Within PET-OMat-S+D3(BJ) (machine-learned potential), SnZnS3 (P3m1) (initial space group P3m1) is found to have a min. optical phonon freq. at Γ (imag. as negative) of 30.04 cm^-1.